At the r²SCAN level, Sc2HfZrP4 [P2/m] shows a Zr quadrupolar coupling constant CQ (absolute value) of 4.53 MHz and a highest nuclear quadrupole resonance frequency of zirconium of 1.35 MHz.

According to r²SCAN, double perovskite Ba2ZnOsO6 has a d ln μ/d ln V of the magnetic moment μ of 0.04 and a bulk modulus −V(∂P/∂V) of 143 GPa.

At the r2SCAN+rVV10 level, Pt3RhTe8 [R-3m] shows a worst-axis resistivity scaling figure of merit ρ0 × λ of 45.7 ×10⁻¹⁶ Ω m².

At the r2SCAN+rVV10 level, LaAgSe2 [Cc, No. 9] shows an occupation n_4d per Ag atom of 9.9, a centre of gravity of the occupied Ag 4d states with respect to the top of the valence band of -3.51 eV, an occupation n_5d per La atom of 1.8, an occupation n_4f per La atom of 0.2, a centre of gravity of the occupied La 4f states with respect to the top of the valence band of -1.50 eV and an occupation n_4p per Se atom of 4.7.

According to r²SCAN, Rb2AgLuF6 [I4/m, No. 87] has an energy separation between the two highest valence bands of 0.01 eV.

According to r2SCAN+rVV10, Y2I3 [C2/m, No. 12] has an occupation n_4d per Y atom of 2.0, a centre of gravity of the occupied Y 4d states with respect to the top of the valence band of -2.09 eV, an occupation n_5p per I atom of 5.3 and a centre of gravity of the occupied I 5p states with respect to the top of the valence band of -3.96 eV.

At the r²SCAN level, Ca3TeO4Br2 [Amm2, No. 38] shows an energy separation between the two highest valence bands of 0.31 eV.

According to r²SCAN, ordered Cs0.75Na0.25Sn [Cmcm, No. 63] has a volume per atom of 43.8 Å³/atom.

According to r2SCAN+rVV10 shifted to the HSE06 gap, C6H8BKN4 [Cmc21] has a long-wavelength refractive index of 1.68, an ion-clamped dielectric constant of 2.82, a real refractive index (589 nm) of 1.71, a static electronic birefringence of 0.038, a birefringence value (Δn) at λ = 589 nm of 0.040 and an Abbe value of 36.

According to r²SCAN, ThB6 [Pm-3m, No. 221] has a G-modulus of 127 GPa, a Young's modulus of 315 GPa, a Poisson ratio (ν) of 0.24, a density of 7.11 g/cm3, a bulk modulus −V(∂P/∂V) of 204 GPa and a universal elastic anisotropy (AU) of 1.8. Measurements on it find a density of 6.99 g/cm³ (cubic).

According to r2SCAN+rVV10, Na2Y3AgSe6 [C2/m, No. 12] has an energy separation between the two highest valence bands of 0.00 eV.

According to r2SCAN+rVV10, K2ZnGeBr6 [R3, No. 146] has an average Bader volume of K of 22.7 Å³, an average Bader volume of Zn of 15.6 Å³, an average Bader volume of Ge of 19.5 Å³ and an average Bader volume of Br of 41.4 Å³.

According to GW (G₀W₀@r2SCAN), Ag3AsSe3 [R3c, No. 161] has a calculated smallest valence-to-conduction band separation at the same k-point of 2.06 eV, a quasi-particle pole strength at the valence band top of 0.77, a quasiparticle weight at the conduction band minimum of 0.78, a calculated fundamental gap including spin–orbit effects of 1.63 eV and a calculated min. direct gap (incl. SOC) of 2.05 eV.

According to r2SCAN+rVV10 shifted to the HSE06 gap, C4H5N3O5 [Cmc21, No. 36] has a long-wavelength refractive index of 1.73, an ion-clamped dielectric constant of 2.99, a real refractive index (589 nm) of 1.77, a static electronic birefringence of 0.527, a birefringence value (Δn) at λ = 589 nm of 0.596 and an Abbe value of 22.

At the r2SCAN+rVV10 level, Rb2Mg2SeS2 [C2/m, No. 12] shows a minimum magnesium–selenium bond distance d_min of 2.48 Å, a minimum magnesium–sulfur bond distance d_min of 2.49 Å and a minimum rubidium–selenium bond distance d_min of 3.32 Å.

According to r²SCAN, LaNiC2 [Cc, No. 9] has an imaginary part of the dielectric constant due to interband transitions at 0.5 eV of 34, an imaginary part of the dielectric constant due to interband transitions at 0.75 eV of 25, an imaginary part of the dielectric constant due to interband transitions at 1 eV of 15, an imaginary part of the dielectric constant due to interband transitions at 1.25 eV of 10, an imaginary part of the dielectric constant due to interband transitions at 1.5 eV of 7.3 and an imaginary part of the dielectric constant due to interband transitions at 2 eV of 16.